{"compound": "ordered Ga0.5Al0.5", "space_group": "Pm, no. 6", "system": "neutral Al vacancy (next to 8 Al and 4 Ga), 32-atom cell, Ga-rich", "method": "PET-OMat-S (machine-learned potential)", "formation energy [eV]": 0.50}